First-principles data

crystal	symmetry	method	result
Tl2CaNpS4	P2/m	r2SCAN+rVV10 shifted to the HSE06 gap	refractive index at 589 nm (at 38° from a) 2.73; refractive index at 589 nm (along b) 2.86; refractive index at 589 nm (at 21° from c) 2.91
Cs2PbF4	I4/mmm	r2SCAN shifted to the HSE06 gap+SOC	refractive index at 589 nm (across c) 1.68; refractive index at 589 nm (along c) 1.66
Cs2AgSc3F12	R-3m	r2SCAN shifted to the HSE06 gap	refractive index at 589 nm (across c) 1.48; refractive index at 589 nm (along c) 1.53
SrAgAsO4	Imma	r2SCAN shifted to the HSE06 gap	refractive index at 589 nm (along a) 1.97; refractive index at 589 nm (along b) 1.94; refractive index at 589 nm (along c) 1.93
Rb2CePd3F12	R-3m	r2SCAN shifted to the HSE06 gap	refractive index at 589 nm (across c) 1.80; refractive index at 589 nm (along c) 1.57
TeSe2	C2	r2SCAN+rVV10 shifted to the HSE06 gap	refractive index at 589 nm (along b) 4.09; refractive index at 589 nm (at 17° from a) 4.15; refractive index at 589 nm (at 19° from c) 5.28
PbCdMn2F8	Cmmm	r2SCAN+U shifted to the HSE06 gap	refractive index at 589 nm (along a) 1.61; refractive index at 589 nm (along b) 1.61; refractive index at 589 nm (along c) 1.64
Rb2NaAuF6	I4/m	r2SCAN shifted to the HSE06 gap	refractive index at 589 nm (across c) 1.60; refractive index at 589 nm (along c) 1.48